Calculated properties

r²SCAN predicts that La₂CSe in R3̄m, #166 has a bulk elastic modulus of 83 GPa.
r²SCAN predicts that Y₂PtSi in Amm2, #38 has a principal component of the electric field gradient at the silicon site of 1.38 ×10²¹ V/m² and a quadrupole asymmetry parameter for silicon of 0.73.
r2SCAN+rVV10 predicts that C₁₇H₁₀F₆N₂NiOS₂ in P1̄, #2 has a F 2p PDOS per atom integrated over occupied states of 5.1 and an occupied F 2p band center relative to the valence band maximum of -6.52 eV.
r2SCAN+rVV10 predicts that C4H2N2O2STl2 in P21/c has an electron effective mass in a direction tilted 6 degrees from the perpendicular to the ab plane of 0.66 m_e, an electron mass parallel to the b-axis of 1.0 m_e and an electron effective mass m_e* at 6° from a of 1.4 m_e.
r²SCAN gives Mg₄Pd₂Ag in R3̄m, #166 a D(E_F) of 0.36 per eV per atom.
r²SCAN predicts that Sc₃Pd₄Sn₄ in Immm, #71 has an unscreened plasma frequency of 2.87 eV, a r.m.s. Fermi speed of 3.03 ×10⁵ m/s, a figure of merit ρ_0λ of 20.3 ×10⁻¹⁶ Ω m², a minimum plasma energy ħω_p of 2.33 eV, an ω_p,max of 3.25 eV and an electrical resistivity times electron mean free path (ρ·λ) for transport along the best axis of 17.1 ×10⁻¹⁶ Ω m².
r2SCAN+rVV10 gives TlAgBaCl6 in P312 a Tl 6s PDOS per atom integrated over occupied states of 1.0, an occupied Tl 6s band center relative to the valence band maximum of -6.88 eV, a Tl 6p PDOS per atom integrated over occupied states of 1.3, an Ag 4d PDOS per atom integrated over occupied states of 9.9, an occupied Ag 4d band center relative to the valence band maximum of -1.48 eV and a Ba 5p PDOS per atom integrated over occupied states of 6.0.
r2SCAN+rVV10 gives the 99Ru Mössbauer effect in NiRu₃Sb₁₂ in R3̄, #148 a Ru isomer shift relative to Ru metal of -0.45 mm/s, a quadrupolar coupling constant at the Ru nucleus of 0.26 mm/s, a principal component of the electric field gradient at the ruthenium site of 3.32 ×10²¹ V/m² and a quadrupole asymmetry parameter for ruthenium of 0.10.
r²SCAN gives HoPt₂ in Fd3̄m, #227 an unscreened plasma frequency of 3.93 eV, a r.m.s. Fermi speed of 4.88 ×10⁵ m/s and a figure of merit ρ_0λ of 16.4 ×10⁻¹⁶ Ω m².
r2SCAN+rVV10 gives La₄IrNSe₂ in P2/m, #10 a ⟨q_Bader⟩(La) of 1.60 e, a ⟨q_Bader⟩(Ir) of -1.86 e, a ⟨q_Bader⟩(N) of -1.83 e and a ⟨q_Bader⟩(Se) of -1.35 e.
r²SCAN predicts that NdMnSi in P4/nmm, #129 (remark: 4f moments left out) has a volume dependence of the magnetic moment, ∂ln m/∂ln V of 0.56 and a hydrostatic bulk modulus of 74.9 GPa.
r²SCAN predicts that Sc₂TiRh₃ in Cmmm, #65 has a calculated band gap of 0.00 eV.